Calculated properties

formula	case	functional	remark	result
w-AlN	complex formed by Ca incorporated on the Al sublattice and Ti incorporated on the Al sublattice, charge 0, atom: Ca with 4 N at 2.19 to 2.23 Å, part of the defect	HSE06 ΔSCF on r²SCAN geometries	such values missed their lab check, which had only other elements	Ca 2p BE shift referenced to the calcium-on-aluminum defect with charge -1 0.69 eV
monoclinic HfO2	complex formed by Ca incorporated on the Hf sublattice and the Cu interstitial, charge -3, atom: Ca with 7 O at 2.27 to 2.38 Å and 1 Cu at 2.58 Å, part of the defect	PBEsol ΔSCF on r²SCAN geometries	such values missed their lab check, which had only other elements	Ca 2p BE shift referenced to the calcium-on-hafnium defect with charge -2 -0.27 eV